Computed values

With r²SCAN, we obtain for NaCd₂GaF₈ (space group Cmmm) an EFG Vzz (Na) of -2.00 ×10²¹ V/m², an electric field gradient asymmetry η at the sodium nucleus of 0.76, a magnitude of CQ(Na) of 5.03 MHz, a position of the highest-frequency peak in the sodium NQR spectrum of 2.75 MHz, an EFG Vzz (Cd) of -3.87 ×10²¹ V/m² and an electric field gradient asymmetry η at the cadmium nucleus of 0.25.
With r2SCAN shifted to the HSE06 gap+SOC, we obtain for Pb(SH)Br (space group C2/m) a refractive index extrapolated to infinite wavelength of 2.43, an ε∞ of 5.91, a refractive index n (λ = 589 nm) of 2.63, a long-wavelength refractive-index anisotropy of 0.089, a birefringence (λ = 589 nm) of 0.115 and a lowest photon energy with direct absorption coefficient α_dir ≥ 1 μm⁻¹ of 2.76 eV.
With HSE06, we obtain for CrRe₂O₈ (space group C2/m) a theoretical bandgap energy of 1.1 eV.
With r²SCAN, we obtain for Sc₂US₄ (space group Cmcm) a modulus of the U atomic spin moment with SO coupling of 2.41 μB and a total spin magnetic moment with spin-orbit coupling of 2.89 μB per formula unit.